Simulation summary

Within r²SCAN+rVV10, the reaction SiH3* → SiH2* + H* (decomposition of an adsorbed fragment; the group's H moves to a surface Si atom that is bonded to its site, and its Si atom bonds to a surface Si atom that is bonded to its site) at neighbouring atoms of two dimers in one row (Si-SiH3 and Si-H) on clean Si(001)-(2×1) apart from the reaction site (surface supercell of 2.36 nm²) is found to have a zero-point correction to the activation barrier of -0.04 eV.
The reaction GeH4(g) + Cl* → H* + GeH3Cl(g) (exchange with a surface group; the two bonds swap partners) at a surface Ge atom next to Ge on chlorine-covered silicon (001) 2×1 surface (surface supercell of 2.36 nm²) was studied in r²SCAN+rVV10, where its zero-point correction to the activation barrier (from the adsorbed state) equals -0.01 eV, its zero-point correction to the transition-state energy (relative to the separated reactants) equals 0.01 eV, its zero-point correction to the adsorption energy before reaction equals 0.02 eV and its zero-point correction to the reaction energy (from the separated reactants to the separated products) equals 0.03 eV.
Within r²SCAN+rVV10, the etch step (*O)3SiCl + HCl(g) → (*O)2SiCl2 + *OH (HCl breaking the Si-O back bond) on a-SiO<sub>2</sub> with 4.1 surface OH sites per nm² (Si center with bond distances of 1.61, 1.62 and 1.64 Å to O and 2.04 Å to Cl before reaction, 1.64 Å bond cleaved, 1.45 nm² simulation cell) (remark: one patch of a glass that a learned potential made; one site of one small amorphous model; the reference surface relaxed to a lower form; the surface is metastable, as it has a lower form) is found to have a zero-point correction to the activation barrier (from the adsorbed state) of 0.02 eV, a zero-point correction to the transition-state energy (relative to the separated reactants) of 0.08 eV, a zero-point correction to the adsorption energy before reaction of 0.05 eV and a zero-point correction to the reaction energy (from the separated reactants to the product) of 0.12 eV.
Within r²SCAN+rVV10, the reaction Cl* + H* → HCl(g) (recombinative desorption) at the two atoms of one dimer (Si-Cl and C-H) on clean Si(001)-(2×1) apart from the reaction site (surface supercell of 2.36 nm²) is found to have a zero-point correction to the activation barrier of -0.13 eV and a zero-point correction to the reaction energy (to the separated products) of -0.15 eV.
Within r²SCAN+rVV10, the ligand transfer F* + Ga(NMe2)3 → NMe2* + GaF(NMe2)2, which hands NMe2 to a top Hf atom (originally bonded to 5 F and 3 O) on fluorinated m-HfO<sub>2</sub>(-111) with 18.3 F/nm² (cell area 1.31 nm²) (remark: the starting site has a lower form; the surface is metastable, as it has a lower form) is found to have a zero-point correction to the activation barrier (from the adsorbed state) of -0.04 eV, a zero-point correction to the transition-state energy (relative to the separated reactants) of 0.04 eV, a zero-point correction to the adsorption energy before reaction of 0.08 eV and a zero-point correction to the reaction energy (from the separated reactants to the separated products) of 0.01 eV.
Within r²SCAN+rVV10, the etch step (*N)2(*NH)SiCl + HF(g) + H2O(g) → (*N)2(*NH)SiF + HCl(g) + H2O(g) (HF replacing Cl, with H2O as the proton's relay) on β-Si<sub>3</sub>N<sub>4</sub>(0001) with NH<sub>2</sub> and NH coverages of 6.0 and 6.0 nm⁻² (in-plane cell area of 1.50 nm²) is found to have a zero-point correction to the activation barrier (from the adsorbed state) of -0.04 eV, a zero-point correction to the transition-state energy (relative to the separated reactants) of 0.13 eV, a zero-point correction to the co-adsorption energy of both molecules before reaction of 0.18 eV and a zero-point correction to the reaction energy (from the separated reactants to the separated products) of -0.03 eV.
Within r²SCAN+rVV10, the reaction In(CH3)3(g) + H* → In(CH3)2* + CH4(g) (exchange with a surface group; the molecule's C atom bonds to the surface group's H atom, and the rest of the molecule stays on the surface) at a surface Ga atom on H-covered GaN(0001) surface (three out of four top-layer atoms carry H, 1.05 nm² simulation cell) (remark: other bonds change too) is found to have a zero-point correction to the activation barrier (from the start of the path) of -0.10 eV and a zero-point correction to the transition-state energy (relative to the separated reactants) of 0.00 eV.